Simulation summary

r²SCAN+rVV10 with HSE06 band edges gives trigonal BaMg$_2$P$_2$(0001)/tetragonal BaSe$_3$(101) a ΔE$_v$ (BaMg$_2$P$_2$ relative to BaSe$_3$) of 1.03 eV and a ΔE$_c$ (BaMg$_2$P$_2$ relative to BaSe$_3$) of 0.929 eV.
r²SCAN+rVV10 with HSE06 band edges gives cubic BP(110)/tetragonal BaTiO$_3$(110) a ΔE$_v$ (BP relative to BaTiO$_3$) of 2.69 eV and a ΔE$_c$ (BP relative to BaTiO$_3$) of 1.35 eV.
r²SCAN+rVV10 with HSE06 band edges predicts that Fm-3m BaTe(100) on Fm-3m NaF(100) has a ΔE$_v$ (BaTe relative to NaF) of 4.80 eV and a ΔE$_c$ (BaTe relative to NaF) of -1.99 eV.
r²SCAN+rVV10 with HSE06 band edges predicts that cubic Mg$_3$P$_2$(100)/cubic Si(100) has a ΔE$_v$ (Mg$_3$P$_2$ relative to Si) of -0.884 eV and a ΔE$_c$ (Mg$_3$P$_2$ relative to Si) of 0.232 eV.
r²SCAN+rVV10 with HSE06 band edges gives trirutile-type MgTa$_2$O$_6$(100)/orthorhombic Ag$_3$PS$_4$(100) a ΔE$_v$ (MgTa$_2$O$_6$ relative to Ag$_3$PS$_4$) of -2.34 eV and a ΔE$_c$ (MgTa$_2$O$_6$ relative to Ag$_3$PS$_4$) of -0.197 eV.
r²SCAN+rVV10 with HSE06 band edges gives F-43m InP(110) on P-43n Ag3PO4(110) a ΔE$_v$ (InP relative to Ag$_3$PO$_4$) of 1.11 eV and a ΔE$_c$ (InP relative to Ag$_3$PO$_4$) of 0.721 eV.
r²SCAN+rVV10 with HSE06 band edges gives orthorhombic BaB$_2$Se$_6$(001)/cubic TbNiSb(110) (remark: 4f levels left out) a ΔE$_v$ (BaB$_2$Se$_6$ relative to TbNiSb) of -1.21 eV and a ΔE$_c$ (BaB$_2$Se$_6$ relative to TbNiSb) of 0.931 eV.
r²SCAN+rVV10 with HSE06 band edges gives monoclinic Ga$_2$O$_3$(100)/cubic CaSe(100) a ΔE$_v$ (Ga$_2$O$_3$ relative to CaSe) of -3.28 eV and a ΔE$_c$ (Ga$_2$O$_3$ relative to CaSe) of -1.96 eV.
r²SCAN+rVV10 with HSE06 band edges gives orthorhombic Y$_3$TaO$_7$(100)/cubic CdSe(110) a ΔE$_v$ (Y$_3$TaO$_7$ relative to CdSe) of -1.52 eV and a ΔE$_c$ (Y$_3$TaO$_7$ relative to CdSe) of 2.15 eV.
r²SCAN+rVV10 with HSE06 band edges predicts that tetragonal Pb$_2$ZrTiO$_6$(110) [perovskite (100)]/cubic Ge(100) has a ΔE$_v$ (Pb$_2$ZrTiO$_6$ relative to Ge) of -2.81 eV.
r²SCAN+rVV10 with HSE06 band edges predicts that hexagonal AlN(10$\bar{1}$0)/B1 NaH(100) has a ΔE$_v$ (AlN relative to NaH) of 1.36 eV and a ΔE$_c$ (AlN relative to NaH) of 2.10 eV.
r²SCAN+rVV10 with HSE06 band edges predicts that P42/mnm TiO2(101) on Pnma GeS(100) has a ΔE$_v$ (TiO$_2$ relative to GeS) of -2.56 eV and a ΔE$_c$ (TiO$_2$ relative to GeS) of -0.877 eV.
r²SCAN+rVV10 with HSE06 band edges gives trigonal La$_2$O$_2$S(01$\bar{1}$1)/cubic GaP(110) a ΔE$_v$ (La$_2$O$_2$S relative to GaP) of -0.891 eV and a ΔE$_c$ (La$_2$O$_2$S relative to GaP) of 0.979 eV.
r²SCAN+rVV10 with HSE06 band edges gives K2NiF4-type Ba$_2$ZrS$_4$(001)/B1 HoN(100) (remark: 4f levels left out) a ΔE$_v$ (Ba$_2$ZrS$_4$ relative to HoN) of -1.15 eV and a ΔE$_c$ (Ba$_2$ZrS$_4$ relative to HoN) of -0.614 eV.
r²SCAN+rVV10 with HSE06 band edges gives antifluorite K$_2$Te(111)/hexagonal GaN(11$\bar{2}$0) a ΔE$_v$ (K$_2$Te relative to GaN) of 0.919 eV and a ΔE$_c$ (K$_2$Te relative to GaN) of 0.501 eV.
r²SCAN+rVV10 with HSE06 band edges gives tetragonal BiOF(001)/tetragonal InGaAs$_2$(001) [zincblende (100)] a ΔE$_v$ (BiOF relative to InGaAs$_2$) of -3.44 eV and a ΔE$_c$ (BiOF relative to InGaAs$_2$) of 0.203 eV.
r²SCAN+rVV10 with HSE06 band edges gives orthorhombic GeS(001)/cubic ZrO$_2$(110) a ΔE$_v$ (GeS relative to ZrO$_2$) of 2.35 eV and a ΔE$_c$ (GeS relative to ZrO$_2$) of -0.957 eV.
r²SCAN+rVV10 with HSE06 band edges predicts that hexagonal LaBr$_3$(10$\bar{1}$0)/rhombohedral YOF(01$\bar{1}$2) has a ΔE$_v$ (LaBr$_3$ relative to YOF) of -0.275 eV and a ΔE$_c$ (LaBr$_3$ relative to YOF) of -2.53 eV.
r²SCAN+rVV10 with HSE06 band edges gives rhombohedral Al$_4$C$_3$(0001)/rhombohedral RbDyO$_2$(0001) (remark: 4f levels left out) a ΔE$_v$ (Al$_4$C$_3$ relative to RbDyO$_2$) of -1.56 eV and a ΔE$_c$ (Al$_4$C$_3$ relative to RbDyO$_2$) of -4.45 eV.
r²SCAN+rVV10 with HSE06 band edges gives F-43m ScPtSb(110) on F-43m GaP(110) a ΔE$_v$ (ScPtSb relative to GaP) of 1.24 eV and a ΔE$_c$ (ScPtSb relative to GaP) of -0.192 eV.
r²SCAN+rVV10 with HSE06 band edges gives tetragonal CsAgO(110)/cubic ZrO$_2$(111) a ΔE$_v$ (CsAgO relative to ZrO$_2$) of 2.85 eV and a ΔE$_c$ (CsAgO relative to ZrO$_2$) of 0.590 eV.
r²SCAN+rVV10 with HSE06 band edges gives cubic GaN(100)/tetragonal Rb$_2$CaH$_4$(001) a ΔE$_v$ (GaN relative to Rb$_2$CaH$_4$) of 2.49 eV and a ΔE$_c$ (GaN relative to Rb$_2$CaH$_4$) of 1.07 eV.
r²SCAN+rVV10 with HSE06 band edges predicts that P63/mmc LiNbO2(0001) on Pnma Ca2Si(001), fit 2 has a ΔE$_v$ (LiNbO$_2$ relative to Ca$_2$Si) of -0.927 eV and a ΔE$_c$ (LiNbO$_2$ relative to Ca$_2$Si) of 0.755 eV.
r²SCAN+rVV10 with HSE06 band edges predicts that trigonal HfSe$_2$(0001)/cubic FeSi(100) has a ΔE$_v$ (HfSe$_2$ relative to FeSi) of 0.0853 eV and a ΔE$_c$ (HfSe$_2$ relative to FeSi) of -0.371 eV.